Calculated properties

Within DFT (LDA), In3Ga3S2Se4 [No. 8] (under uniaxial strain of -2% in the [100] direction) is found to have a hole eff. mass (directional harmonic avg.) of 0.123 mₑ, a strain energy of 1.102 meV/atom and a stress along the uniaxial loading direction (positive for tension) of -0.751 GPa.